Simulation summary

Within HSE06+D3, CuSO4 (space group Pnma) (remark: in its own antiferromagnetic order) is found to have a magnetization M of 0.00 Bohr magnetons per atom.